the reaction Ru(EtCp)(dmpd)* → Ru(cyclo[C(CHCH3)CHCHCHCH])(dmpd)* + H* on Ru(0001) precovered with 7.5 CO per nm², 1.59 nm² cell, dmpd: 2,4-dimethylpentadienyl by harmonic transition-state theory on rev-vdW-DF2 (remark: this method missed its lab check on clean surfaces' barriers; any barrier to entering the layer is left out; may be too fast, as any rise to the separated fragments isn't counted) -> log10 γ (reaction probability per gas-phase collision with the surface, no blocking by the layer, 300 °C) 0.0